(100) Ag4Cu surface in Cmcm, slab thickness = 7.9 Å by HSEsol (remark: doubtful) → density of electronic states g(E) within roughly 0.2 eV on either side of the Fermi level 0.207 states/eV per atom
(010) Ca2YAu2AgIn3 surface in Amm2, slab thickness = 20.3 Å by r2SCAN (remark: doubtful) → density of electronic states g(E) within roughly 0.2 eV on either side of the Fermi level 0.548 states/eV per atom